First-principles data

We ran GGA-PBEsol on dolomite C2CaMgO6 (biaxially strained by -1.2% in the (0001) plane) and found that its strain energy is 2.210 meV atom⁻¹ and its mean in-plane normal stress in the tension-positive convention is -2.549 GPa.
We ran CHGNet 0.3.0 (machine-learned potential) on K2AgFeF6 (space group Fm-3m) (+1% uniaxial strain along [111]) (remark: not the ground state) and found that its strain energy is 0.018 meV atom⁻¹ and its axial stress under uniaxial loading (tensile positive) is 0.063 GPa.
We ran GGA-PBE on rhombohedral perovskite cesium germanium bromide (biaxially strained by -1% in the (0001) plane) and found that its strain energy is 0.402 meV atom⁻¹ and its mean in-plane normal stress in the tension-positive convention is -0.157 GPa.
We ran GFN1-xTB (tight binding) on ordered In0.5Ga0.5N (space group R3m, #160) (biaxially strained by +2.25% in the (0001) plane) and found that its strain energy is 7.385 meV atom⁻¹ and its mean in-plane normal stress in the tension-positive convention is 3.368 GPa.
We ran PET-OMat-S (machine-learned potential) on MoN2Zr (space group R-3m, #166) (biaxially strained by +0.75% in the (10-10) plane) and found that its strain energy is 0.573 meV atom⁻¹ and its mean in-plane normal stress in the tension-positive convention is 1.276 GPa.
When CoZn (space group P-6m2, #187) (biaxially strained by +1.5% in the (0001) plane) is calculated with CHGNet 0.3.0 (machine-learned potential), the strain energy is 3.799 meV atom⁻¹ and the mean in-plane normal stress in the tension-positive convention is 3.195 GPa.
When Ag9InSbSn (space group P4mm, #99) (+2.4% axial strain in the [110] direction) is calculated with SevenNet-l3i5 (machine-learned potential), the strain energy is 0.909 meV atom⁻¹ and the axial stress under uniaxial loading (tensile positive) is 0.595 GPa.
When Mn3PtN (space group P-4m2) (-3.6% biaxial strain in the (001) plane) is calculated with PET-OMat-S (machine-learned potential) (remark: doubtful), the strain energy is 21.41 meV atom⁻¹ and the mean in-plane normal stress in the tension-positive convention is -7.424 GPa.
When C2SiTi (space group P3m1, #156) (+2% biaxial strain parallel to (0001), zero out-of-plane strain) is calculated with PET-OMat-S (machine-learned potential), the strain energy is 12.31 meV atom⁻¹ and the mean in-plane normal stress in the tension-positive convention is 7.900 GPa.
We ran WC on Ge6Pb2Si3Sn (space group P31m, #157) (biaxially strained by -2.4% in the (0001) plane) (remark: doubtful) and found that its strain energy is 13.52 meV atom⁻¹.
When W2MoSi6 (space group C222) (-2.4% biaxial strain in the (010) plane) is calculated with LDA, the strain energy is 26.92 meV atom⁻¹ and the mean in-plane normal stress in the tension-positive convention is -14.02 GPa.
When S2SeZn3 (space group I-4m2, #119) (biaxially strained by -0.5% in the (001) plane) is calculated with PET-OMAD-S (machine-learned potential), the strain energy is 0.271 meV atom⁻¹ and the mean in-plane normal stress in the tension-positive convention is -0.431 GPa.
When a 2D sheet of S4SnZr (uniaxial strain εyy = +1%, y in-plane and ⊥ shortest lattice vector) is calculated with GGA-PBE, the strain energy is 0.603 meV atom⁻¹ and the uniaxial stress as force per unit width (positive for tension) is 0.525 N/m.
We ran rev-vdW-DF2 on 3R-molybdenum disulfide (+1.5% biaxial strain parallel to (0001), zero out-of-plane strain) and found that its strain energy is 6.596 meV atom⁻¹ and its mean in-plane normal stress in the tension-positive convention is 3.941 GPa.
We ran PET-OMat-S+D3(BJ) (machine-learned potential) on AlGaO3 (space group Cm, #8) (-2.25% biaxial strain parallel to (100), zero out-of-plane strain) and found that its strain energy is 14.12 meV atom⁻¹ and its mean in-plane normal stress in the tension-positive convention is -10.45 GPa.
We ran r2SCAN+D3(BJ) on germanium tetrabromide (GeBr4) (space group P-43m, #215) (biaxially strained by +3% in the (001) plane) and found that its strain energy is 1.626 meV atom⁻¹ and its mean in-plane normal stress in the tension-positive convention is 0.268 GPa.
When Ge5Si5Sn2 (space group P3m1, #156) (+3% strain along [11-20], no Poisson relaxation) is calculated with GFN1-xTB (tight binding), the strain energy is 7.193 meV atom⁻¹ and the axial stress under uniaxial loading (tensile positive) is 3.026 GPa.
When CuZr (space group Cmcm) (+3% biaxial strain in the (100) plane, other dimensions held) is calculated with PET-OMat-S (machine-learned potential), the strain energy is 24.84 meV atom⁻¹ and the mean in-plane normal stress in the tension-positive convention is 7.238 GPa.
When antiperovskite Ca3OSn (space group Pm-3m, #221) (+0.75% axial strain in the [001] direction) is calculated with LDA, the strain energy is 0.422 meV atom⁻¹ and the axial stress under uniaxial loading (tensile positive) is 0.847 GPa.
When Ba4HfZrTi2O12 (space group Amm2) (-2% biaxial strain in the (100) plane) is calculated with PET-OMat-S (machine-learned potential), the strain energy is 9.692 meV atom⁻¹ and the mean in-plane normal stress in the tension-positive convention is -5.748 GPa.
We ran PET-OMAD-S (machine-learned potential) on Ge3Si3N8 (space group Imm2) (+2.25% uniaxial strain along [100]) and found that its strain energy is 6.936 meV atom⁻¹ and its axial stress under uniaxial loading (tensile positive) is 10.43 GPa.
We ran PET-OMAD-S+D3(BJ) (machine-learned potential) on AsGaIn2Sb2 (space group Imm2, #44) (+2.25% strain along [010], no Poisson relaxation) and found that its strain energy is 4.023 meV atom⁻¹ and its axial stress under uniaxial loading (tensile positive) is 1.924 GPa.
When Cs3ZnCl5 (space group I4/mcm) (+1% uniaxial strain along [100]) is calculated with SevenNet-l3i5 (machine-learned potential), the strain energy is 0.122 meV atom⁻¹ and the axial stress under uniaxial loading (tensile positive) is 0.103 GPa.
When Tl2Ga2SeTe3 (space group Fmm2) (+1% biaxial strain in the (100) plane) is calculated with LDA, the strain energy is 1.044 meV atom⁻¹ and the mean in-plane normal stress in the tension-positive convention is 0.583 GPa.
We ran CHGNet 0.3.0+D3(BJ) (machine-learned potential) on BiSbTe3 (space group R3m, #160) (biaxially strained by -1.5% in the (0001) plane) and found that its strain energy is 0.777 meV atom⁻¹ and its mean in-plane normal stress in the tension-positive convention is -0.243 GPa.
When BST50 (BaSrTi2O6) (space group P4mm, #99) (-0.8% axial strain in the [110] direction) is calculated with PET-MAD-S 1.6+D3(BJ) (machine-learned potential), the strain energy is 0.691 meV atom⁻¹ and the axial stress under uniaxial loading (tensile positive) is -2.283 GPa.
When ordered MnP0.5As0.5 (space group Pmc2_1, #26) (biaxially strained by -1.5% in the (001) plane) is calculated with SevenNet-0 (machine-learned potential), the strain energy is 2.822 meV atom⁻¹ and the mean in-plane normal stress in the tension-positive convention is -2.329 GPa.
When HfN5Ti3V (space group Cm, #8) (biaxially strained by -1% in the (100) plane) is calculated with MACE-MPA-0 (machine-learned potential), the strain energy is 2.883 meV atom⁻¹ and the mean in-plane normal stress in the tension-positive convention is -4.746 GPa.
We ran GGA-PBEsol on ordered W0.5Mo0.5Si2 (space group P2, #3) (biaxially strained by +1% in the (001) plane) and found that its strain energy is 4.141 meV atom⁻¹ and its mean in-plane normal stress in the tension-positive convention is 5.031 GPa.
When PdCoSi4 (space group P4/mmm) (+0.75% biaxial strain in the (001) plane) is calculated with PET-OMAD-S (machine-learned potential), the strain energy is 0.711 meV atom⁻¹ and the mean in-plane normal stress in the tension-positive convention is 1.081 GPa.
We ran GGA-PBEsol on Li2SrNb2O7 (space group I4/mmm) (-1% biaxial strain in the (001) plane) and found that its strain energy is 2.566 meV atom⁻¹ and its mean in-plane normal stress in the tension-positive convention is -3.462 GPa.
When MoSTe (space group R3m, #160) (+2% strain along [1-100], no Poisson relaxation) is calculated with rVV10, the strain energy is 4.086 meV atom⁻¹ and the axial stress under uniaxial loading (tensile positive) is 2.914 GPa.